DFT results

At the r²SCAN+U level, TmCoO3 (thulium cobaltite) [Pnma, orthorhombic] shows a mean electron mass of 1.50 electron masses.
At the r²SCAN+rVV10 level, C6H18I4N2Pb [P2_1/c, monoclinic] shows a mean electron mass of 0.46 electron masses.
According to r²SCAN+U, CrH6O6Rb3 [R-3c, rhombohedral] has a mean electron mass of 0.55 electron masses.
At the r²SCAN level, Cd2Cl2P [P2_1/c, monoclinic] shows a mean electron mass of 0.60 electron masses.
According to r²SCAN+rVV10, RbLi2TeI [I4mm] has a mean electron mass of 0.36 electron masses.
At the r²SCAN+U level, inverse spinel NFO [Imma, orthorhombic] shows a mean electron mass of 2.60 electron masses.
According to r²SCAN+rVV10, AlGaHgSe2Te2 [C2, monoclinic] has a mean electron mass of 0.19 electron masses.
At the r²SCAN level, AgInW2O8 (silver indium tungstate) [C2/c, monoclinic] shows a mean electron mass of 1.80 electron masses.
According to r²SCAN, strontium calcium chromium oxide (SrCaCr2O8) [I-4m2, tetragonal] has a mean electron mass of 1.50 electron masses.
According to r²SCAN, silver magnesium chloride (Ag2Mg3Cl8) [C2/m, monoclinic] has a mean electron mass of 0.41 electron masses.
At the r²SCAN+rVV10 level, cesium gold iodide (Cs5AuI4) [I4/m, tetragonal] shows a mean electron mass of 1.20 electron masses.
According to r²SCAN, TaRhGe [F-43m] has a mean electron mass of 0.29 electron masses.
At the r²SCAN level, KNaNdNbO5 [P4/nmm] shows a mean electron mass of 0.87 electron masses.
At the r²SCAN level, lithium barium phosphide (Li3BaP2) [C2/m, monoclinic] shows a mean electron mass of 0.68 electron masses.
At the r²SCAN+rVV10 level, Ra2PoO [P4/nmm] shows a mean electron mass of 0.37 electron masses.
According to r²SCAN, SrCu2(BO3)2 (SCBO) [I4/mcm, tetragonal] has a mean electron mass of 2.30 electron masses.